Computed values

ωB97M-V/SMD//B3LYP-D4 gives the third intermediate (INT3) in the aqueous H3PO4 cleavage of the Zr-O bond of Zr(OH)3-OZr(OH)3, a cluster model of ZrO2 (2 further explicit waters, etchant at 1 mol/L, a path on which the metal first binds the new group; at this point: with the bond whole and a new group other than water on the metal) a Wiberg bond order between the central Zr and the leaving O of 0.46, an IAO-derived charge of the zirconium center of 1.74 e and an IAO charge on the leaving O of -0.83 e.